Simulation summary

Formula & Method & Remark & Result \\
\hline
gas-phase reaction Y(iBu)Cl2 → YCl2 + iBu & CCSD(T)//PBE0-D3(BJ) & not checked against measurements & bond dissociation enthalpy at 298 K 287.2 kJ/mol \\
gas-phase reaction Si(NCO)(NMe2)3 → Si(NMe2)3 + NCO & ωB97M-V//PBE0-D3(BJ) & not checked against measurements & bond dissociation enthalpy at 298 K 536.5 kJ/mol; Gibbs energy of reaction at 298 K and 1 bar 483 kJ/mol; Gibbs energy of reaction at 500 K and 1 bar 446 kJ/mol; Gibbs energy of reaction at 700 K and 1 bar 408 kJ/mol \\